crystal & symmetry & case & theory & remark & theoretical band gap [eV] \\
\hline
CoPt$_2$O$_6$ (cobalt platinum oxide) & P$\bar{3}$1m, no. 162 & (11$\bar{2}$0) facet, thickness t = 10.2 Å & HISS & doubtful & 1.0 \\
ScPd$_6$PbGe (scandium palladium lead germanide) & P$\bar{6}$, no. 174 & - & r2SCAN+rVV10 & - & 0.0 \\